Calculated properties

NbAs(101) contact on BeO(11-20) by r2SCAN+rVV10 with HSE06 band edges (remark: this method failed a lab check: a barrier's change between two metals on one substrate) => electron barrier 4.99 eV, hole barrier 4.61 eV
YNi deposited on InGaP<sub>2</sub>(110) by r2SCAN with HSE06 band edges (remark: this method failed its lab check) => electron barrier 0.65 eV, hole barrier 1.08 eV
ThN(100) contact on SrAl<sub>4</sub>O<sub>7</sub>(001) by r2SCAN+rVV10 with HSE06 band edges (remark: this method failed a lab check: a barrier's change between two metals on one substrate) => electron barrier 0.62 eV, hole barrier 4.97 eV
monoclinic MoTe<sub>2</sub>(001) contact on MnS(100) by r2SCAN+rVV10 with HSE06 band edges (remark: this method failed a lab check: a barrier's change between two metals on one substrate) => electron barrier 2.17 eV, hole barrier 0.65 eV
HoTl(110) contact on InAs(110) by r2SCAN+rVV10 with HSE06 band edges (remark: this method failed a lab check: a barrier's change between two metals on one substrate; 4f levels left out) => electron barrier -0.51 eV, hole barrier 0.80 eV
LaIr<sub>5</sub> deposited on Si(111) by r2SCAN with HSE06 band edges (remark: this method failed its lab check) => electron barrier 0.55 eV, hole barrier 0.57 eV
Na(110) on top of Si-terminated La<sub>2</sub>SiO<sub>5</sub>(010) (X1 oxyorthosilicate type) by r2SCAN+rVV10 with HSE06 band edges => electron barrier 0.97 eV
TaNi<sub>3</sub> deposited on Si(111) by r2SCAN with HSE06 band edges (remark: this method failed its lab check) => electron barrier 0.48 eV, hole barrier 0.64 eV
film of Si<sub>0.8</sub>Zn<sub>0.2</sub>O<sub>1.8</sub> on 4H-SiC by r2SCAN with hybrid band edges (remark: a learned potential made the glass; this method failed a lab check: barrier for electrons) => electron barrier 2.124 eV
Co<sub>2</sub>MnAl(100) contact on Ba<sub>2</sub>ZrO<sub>4</sub>(001) by r2SCAN+rVV10 with HSE06 band edges (remark: this method failed a lab check: a barrier's change between two metals on one substrate) => electron barrier 1.06 eV, hole barrier 3.55 eV
Ir<sub>4</sub>Si<sub>5</sub>(100) contact on BaPdS<sub>2</sub>(110) by r2SCAN+rVV10 with HSE06 band edges (remark: this method failed a lab check: a barrier's change between two metals on one substrate) => electron barrier 0.15 eV, hole barrier 1.05 eV
V deposited on Ge(001) by r2SCAN with HSE06 band edges => electron barrier 0.57 eV, hole barrier 0.08 eV
YGe(001) contact on BP(110) by r2SCAN+rVV10 with HSE06 band edges (remark: this method failed a lab check: a barrier's change between two metals on one substrate) => electron barrier 1.30 eV, hole barrier 0.65 eV
Ir<sub>2</sub>Si deposited on Si(110), with F segregation by r2SCAN with HSE06 band edges (remark: this method failed its lab check) => electron barrier 0.71 eV, hole barrier 0.41 eV
CoGa<sub>3</sub>(001) contact on In<sub>4</sub>Te<sub>3</sub>(010) by r2SCAN+rVV10 with HSE06 band edges (remark: this method failed a lab check: a barrier's change between two metals on one substrate) => electron barrier 0.24 eV, hole barrier 0.22 eV
film of P<sub>0.8</sub>La<sub>0.2</sub>O<sub>2.3</sub> on GaN by r2SCAN with hybrid band edges (remark: a learned potential made the glass; this method failed a lab check: barrier for electrons) => electron barrier 4.563 eV
Ni(001) on Al2O3(0001) (corundum structure) by r2SCAN+rVV10 with HSE06 band edges => electron barrier 4.67 eV [experiment: Ni on Al2O3 (amorphous): Schottky barrier for electrons 3.5 eV (ALD film on (100) Si, not crystallized, internal photoemission)]
Ir(001) on top of Ta<sub>3</sub>N<sub>5</sub>(110) (pseudobrookite type) by r2SCAN+rVV10 with HSE06 band edges => electron barrier 0.91 eV
TiAl on 4H-SiC(0001) by r2SCAN with HSE06 band edges (remark: this method failed its lab check) => electron barrier 0.97 eV, hole barrier 2.17 eV
ScNi<sub>2</sub> deposited on GaN(0001) by r2SCAN with HSE06 band edges (remark: this method failed its lab check) => electron barrier -0.35 eV, hole barrier 3.50 eV
Cu<sub>2</sub>SnTe<sub>3</sub>(121) contact on SrGa<sub>4</sub>O<sub>7</sub>(100) by r2SCAN+rVV10 with HSE06 band edges (remark: this method failed a lab check: a barrier's change between two metals on one substrate) => electron barrier 1.63 eV, hole barrier 2.74 eV
Mo<sub>3</sub>Ga(110) contact on SrY<sub>2</sub>O<sub>4</sub>(001) by r2SCAN+rVV10 with HSE06 band edges (remark: this method failed a lab check: a barrier's change between two metals on one substrate) => electron barrier 0.90 eV, hole barrier 4.40 eV
Be deposited on 4H-SiC(0001) by r2SCAN with HSE06 band edges (remark: this method failed its lab check) => electron barrier 0.92 eV, hole barrier 2.21 eV
NbRu(110) contact on TiO<sub>2</sub>(101) (I4<sub>1</sub>/amd) by r2SCAN+rVV10 with HSE06 band edges (remark: this method failed a lab check: a barrier's change between two metals on one substrate) => electron barrier 0.21 eV, hole barrier 3.39 eV
P63/mmc PtSb(10-10) on Fm-3m GeTe(100) by r2SCAN+rVV10 with HSE06 band edges (remark: this method failed a lab check: a barrier's change between two metals on one substrate) => electron barrier 0.59 eV, hole barrier -0.31 eV
InSe monolayer on a TiN(100) electrode by r2SCAN+rVV10 with HSE06 band edges (remark: this method failed a lab check: a barrier's change between two contacts, against spectra) => electron barrier -0.126 eV, hole barrier 2.538 eV
amorphous Ba0.7Zr0.3O1.3 on GaN by r2SCAN with hybrid band edges (remark: a learned potential made the glass; this method failed a lab check: barrier for electrons) => electron barrier 1.303 eV
VPt on F-terminated diamond(001) by r2SCAN with HSE06 band edges (remark: this method failed its lab check) => electron barrier 1.71 eV, hole barrier 3.59 eV
TaSn<sub>2</sub> deposited on AlP(001) by r2SCAN with HSE06 band edges (remark: this method failed its lab check) => electron barrier 0.85 eV, hole barrier 1.41 eV
TaRu(110) contact on SiO<sub>2</sub>(101) (I-42d) by r2SCAN+rVV10 with HSE06 band edges (remark: this method failed a lab check: a barrier's change between two metals on one substrate) => electron barrier 2.12 eV, hole barrier 5.71 eV
body-centered cubic W(110) contact on MgAs<sub>4</sub>(100) by r2SCAN+rVV10 with HSE06 band edges (remark: this method failed a lab check: a barrier's change between two metals on one substrate) => electron barrier 1.09 eV, hole barrier 0.31 eV
CuAl deposited on AlN(0001) by r2SCAN with HSE06 band edges (remark: this method failed its lab check) => electron barrier 2.30 eV, hole barrier 3.31 eV